Simulation summary

Compound & Symmetry & System & Theory & Remark & Mo 3d XPS chemical shift relative to the defect-free host [eV] \\
\hline
molybdenite (MoS$_{2}$) & P6$_{3}$/mmc, hexagonal & N on the S site neighboring P on the S site, 2H polytype, at the measured lattice, charge 0, atom: Mo with 1 N at 2.00 Å, 4 S at 2.37 to 2.39 Å and 1 P at 2.42 Å, 2.0 Å from the defect & PBEsol ΔSCF on r2SCAN geometries & such values missed their lab check, which had only other elements & -0.14 \\